{"formula": "perovskite SrZrO3 with 1 Sr for Zr and 1 O vacancy in 8 formula units", "case": "lowest arrangement found, stress-free, space group P1, pseudocubic axes a ≤ b ≤ c, single domain at 0 K and fixed strain", "xc": "r2SCAN+rVV10 with PBEsol's Born charges and ε∞", "remark": "not checked against measurements; the cell is polar, so this may be a frozen ferroelectric's response", "dielectric constant along b between fields of ±1 MV/cm": 34.1, "electric-field-induced polarisation at 1 MV/cm along the stiffer of +b and −b [μC/cm²]": 2.90, "energy-storage density W at E = 1 MV/cm (E ∥ b, stiffer polarity) [J/cm³]": 1.44, "P(1 MV/cm) − P(0) along the softer sense of b [μC/cm²]": 2.96, "stored energy density at 1 MV/cm along the b axis for the softer field polarity [J/cm³]": 1.48}
{"formula": "perovskite NaTaO3", "case": "(111) film at +2% biaxial strain, space group P21/c, pseudocubic axes a ≤ b ≤ c, single domain at 0 K and fixed strain", "xc": "PBEsol", "remark": "the same calculation in r2SCAN+rVV10 missed its lab check; the soft mode is very sensitive to the pseudopotentials", "large-signal ε_r (E ⊥ film plane, ±1 MV/cm)": 174, "out-of-plane ΔP at 1 MV/cm [μC/cm²]": 15.33, "stored energy density U (E = 1 MV/cm, out of plane) [J/cm³]": 6.26}
{"formula": "rock-salt (B1) MgO in which 2 Mg are replaced by Ti and 2 Mg are removed, per 16 formula units", "case": "lowest-energy arrangement found, stress-free, space group C2/m, pseudocubic axes with a ≤ b ≤ c, single domain at 0 K, clamped strain", "xc": "LDA", "remark": "not checked against measurements; r2SCAN+rVV10 misses the rise in permittivity seen in real (Be,Mg)O films", "large-signal permittivity along a over ±1 MV/cm": 17.7, "a-axis polarisation induced by a field of 1 MV/cm [μC/cm²]": 1.48, "energy storage density at 1 MV/cm along the a axis [J/cm³]": 0.74}
{"formula": "BaTiO3 (perovskite, 8 f.u. cell, 1 In in place of Ti, 1 F in place of O)", "case": "lowest-energy configuration found, zero stress, space group P1, pseudocubic axes a ≤ b ≤ c, single-domain response at 0 K and constant strain", "xc": "r2SCAN+rVV10 with PBEsol's Born charges and ε∞", "remark": "this method missed its lab check; the cell is polar, so this may be a frozen ferroelectric's response", "large-signal permittivity along a over ±1 MV/cm": 44.8, "induced polarization along the a axis at 1 MV/cm for the stiffer field polarity [μC/cm²]": 3.18, "stored energy density ∫E dP from 0 to 1 MV/cm along a, in the stiffer sense [J/cm³]": 1.53, "field-induced polarization along a at 1 MV/cm (softer sense) [μC/cm²]": 4.58, "energy-storage density W at E = 1 MV/cm (E ∥ a, softer sense) [J/cm³]": 2.51}
{"formula": "perovskite (BaZrO3)_8 cell with 1 H inserted interstitially and In occupying 1 of the Zr positions", "case": "most favorable arrangement found, cell and ions relaxed, space group Pm, pseudo-cubic axes with a ≤ b ≤ c, monodomain fixed-strain response at 0 K", "xc": "r2SCAN+rVV10 with PBEsol's Born charges and ε∞", "remark": "not checked against measurements", "dielectric constant along b between fields of ±1 MV/cm": 45.7, "electric-field-induced polarisation at 1 MV/cm along the stiffer of +b and −b [μC/cm²]": 3.94, "energy-storage density W at E = 1 MV/cm (E ∥ b, stiffer polarity) [J/cm³]": 1.95, "P(1 MV/cm) − P(0) along the softer sense of b [μC/cm²]": 3.97, "stored energy density at 1 MV/cm along the b axis for the softer field polarity [J/cm³]": 1.98}